[DFT (PBEsol)] Y2PbTe4 in C2/m, (001) surface, 20.4 Å film: surface formation energy = 0.65 J/m²
[DFT (PBEsol)] fluorite-type PtSn₂ (311) surface in No. 225, 5.8 Å slab: surface formation energy = 0.91 J/m²